| Compound | Case | Functional | Remark | Result |
|---|---|---|---|---|
| the reactant complex of the gas-phase insertion TaBr5 + SiCl2 → Ta(SiBrCl2)Br4 | singlet | ωB97X-D3(BJ) | - | Ta-Br distance (bond that the reaction breaks) 2.48 Å; Ta-Br Mayer bond order (bond that the reaction breaks) 1.10; Ta-Si distance (bond that the reaction forms) 2.68 Å; Ta-Si Mayer bond order (bond that the reaction forms) 0.67; Si-Br distance (bond that the reaction forms) 3.34 Å; Si-Br Mayer bond order (bond that the reaction forms) 0.03 |
| transition state for the gas-phase ligand-exchange reaction TaBr5 + SiH2Cl2 → TaHBr4 + SiHBrCl2 | on the singlet potential energy surface | ωB97X-D3(BJ) | - | Ta-Br distance (breaking bond) 2.69 Å; Ta-Br Mayer bond order (breaking bond) 0.55; Si-H distance (breaking bond) 1.68 Å; Si-H Mayer bond order (breaking bond) 0.43; Ta-H distance (forming bond) 1.87 Å; Ta-H Mayer bond order (forming bond) 0.46 |
| gaseous TaBr⁻ | quartet, anion of: tantalum monobromide | ωB97X-D3(BJ) | - | Ta-Br distance 2.581 Å |
| TaBr5 + SiCl2 → Ta(SiBrCl2)Br4 (insertion, gas phase) | - | ωB97X-D3(BJ) | the bond is only partly broken in the product | Ta-Br distance (broken bond, in the product) 2.89 Å; Ta-Br Mayer bond order (broken bond, in the product) 0.39; Ta-Si distance (new bond in the product) 2.57 Å; Ta-Si Mayer bond order (new bond in the product) 0.85; Si-Br distance (new bond in the product) 2.28 Å; Si-Br Mayer bond order (new bond in the product) 0.95 |
| reaction of TaBr5 with SiHCl3 to form Ta(SiCl3)Br4 and HBr in the gas phase | - | ωB97X-D3(BJ) | - | Ta-Br distance (reacting bond in the first reactant) 2.46 Å; Ta-Br Mayer bond order (reacting bond in the first reactant) 1.15; Hirshfeld charge on the Ta in the first reactant 0.48 e; H-Si distance (reacting bond in the second reactant) 1.47 Å; H-Si Mayer bond order (reacting bond in the second reactant) 0.94 |
| gaseous TaBr4⁺ | singlet, cation of: tantalum tetrabromide | ωB97X-D3(BJ) | - | Ta-Br distance (center to ligand) 2.343 Å; smallest Br-Ta-Br angle 109 degrees; largest Br-Ta-Br angle 110 degrees |
| intermediate in the gas-phase protonolysis reaction TaBr5 + N2H4 → Ta(NH2NH)Br4 + HBr | singlet PES, new Ta–N bond alongside the initial H–N bond, without any other reacting bonds | ωB97X-D3(BJ) | - | Ta-Br distance (bond that the reaction breaks) 4.48 Å; Ta-Br Mayer bond order (bond that the reaction breaks) 0.03; H-N distance (bond that the reaction breaks) 1.07 Å; H-N Mayer bond order (bond that the reaction breaks) 0.80; Ta-N distance (bond that the reaction forms) 2.18 Å; Ta-N Mayer bond order (bond that the reaction forms) 1.21 |
| gaseous TaBr2 | name: tantalum dibromide | ωB97X-D3(BJ) | a ground state's spin is unsure | Ta-Br distance (center to ligand) 2.435 Å; Br-Ta-Br angle 180 degrees |